Simulation summary

ωB97X-D3(BJ) predicts that gaseous CH2FCN⁺ (doublet, cation of: fluoroacetonitrile) has a Hirshfeld spin population on the C atom that bears no H of 0.16 and a Hirshfeld spin population on the N atom of 0.55.
ωB97X-D3(BJ) predicts that gaseous tBuCl⁺ (doublet, cation of: tert-butyl chloride) (remark: the ion is at best metastable) has a Hirshfeld spin population on the C atom that bears no H of 0.13 and a Hirshfeld spin population on the Cl atom of 0.52.